Computed values

SCAN predicts that HfTh2O3I6 in Cm (remark: doubtful: it includes the strain energy of another functional's geometry) has a formation energy of -2.36 eV per atom. PET-MAD-S 1.6 (machine-learned potential) gives PbGe2Si5 in Cm a formation energy of 0.14 eV per atom. MACE-MPA-0 (machine-learned potential) gives Cs1 O6 Sb1 Te1 in P312 a formation energy of -1.56 eV per atom. r2SCAN gives indium gallium scandium nitride (InGa$_{5}$ScN$_{7}$) in R3m a formation energy of -0.68 eV per atom. PBEsol gives Sr$_{2}$Au$_{3}$Ga intermetallic in Pmm2 a formation energy of -0.67 eV per atom. PBEsol+D3(BJ) gives Al2 Ga2 S1 Se4 Te1 in Pm a formation energy of -0.64 eV per atom. PBEsol+D3(BJ) predicts that SrB2O4 in Cccm (remark: doubtful: it includes the strain energy of another functional's geometry) has a formation energy of -2.78 eV per atom. PBEsol predicts that Hg4SSe2Te in Pmm2 has a formation energy of -0.18 eV per atom. r2SCAN gives titanium zinc silicide (Ti$_{2}$ZnSi) in P4/mmm a formation energy of -0.41 eV per atom. LDA gives yttrium zinc nickel germanide (YZnNiGe$_{2}$) in I$\bar{4}$m2 (remark: doubtful: it includes the strain energy of another functional's geometry) a formation energy of -0.62 eV per atom. HSE06 gives Cs2CaZn2Se3S in Cm a formation energy of -1.35 eV per atom. PET-OMAD-S (machine-learned potential) gives Ga3 In1 P3 Sb1 in R3m a formation energy of -0.23 eV per atom.